DFT results

## lone Ti in HfO2 at Δμ(O) = −2.8 eV
HSE results
remark: Fermi level 2 eV below the conduction edge
formation energy: 0.329 eV